DFT results

CoVAl (I4mm, No. 107) was studied in TM, where its electronic DOS in a window of about ±0.2 eV centered on the Fermi energy equals 0.944 states/eV per atom and its ⟨vF⟩ equals 2.052 10⁵ m/s.
Within rVV10, Mo8Cr (I4/mmm, No. 139) is found to have an electronic DOS in a window of about ±0.2 eV centered on the Fermi energy of 0.638 states/eV per atom.
Within rVV10, CaCd (Fd-3m, No. 227) is found to have an electronic DOS in a window of about ±0.2 eV centered on the Fermi energy of 0.202 states/eV per atom and a ⟨vF⟩ of 5.055 10⁵ m/s.
Cr2Ir (Cmcm, No. 63) (-3% (001) biaxial strain) was studied in mBEEF (remark: doubtful: the average over energy may be far from the value at the Fermi level itself, and can even change the other way), where its electronic DOS in a window of about ±0.2 eV centered on the Fermi energy equals 1.152 states/eV per atom.
Within DFT-LDA, MnFeCo2Ni4 (Pmm2, No. 25) (-1.5% (001) biaxial strain) is found to have an electronic DOS in a window of about ±0.2 eV centered on the Fermi energy of 1.119 states/eV per atom, a spin polarization near the Fermi level of -12.75 % and a largest local spin magnetic moment μ_spin of 3.028 μB.
Y2Au3Si (Pmm2, No. 25) (+1% (100) biaxial strain) was studied in r2SCAN meta-GGA, where its electronic DOS in a window of about ±0.2 eV centered on the Fermi energy equals 0.418 states/eV per atom and its average in-plane normal stress (+ tensile, − compressive) equals 2.574 GPa.
FeRh7 (I4/mmm) was studied in DFT (PBEsol), where its electronic DOS in a window of about ±0.2 eV centered on the Fermi energy equals 1.308 states/eV per atom, its spin polarization near the Fermi level equals 13.53 %, its Hill shear modulus equals 155.9 GPa, its Hill-averaged Young's modulus equals 392.4 GPa, its second-order elastic constant C11 equals 422.4 GPa and its second-order elastic constant C12 equals 200.9 GPa.
HfV2SSe5 (P3m1, No. 156) was studied in r2SCAN+D3(BJ)+SOC, where its electronic DOS in a window of about ±0.2 eV centered on the Fermi energy equals 0.437 states/eV per atom, its largest local spin magnetic moment μ_spin equals 1.417 μB and its maximum on-site orbital magnetic moment (absolute value) equals 0.028 μB.